compound  symmetry  method  volume [A^3/atom]
CuInSn  P21/m  MACE-MPA-0 (machine-learned potential)  22.5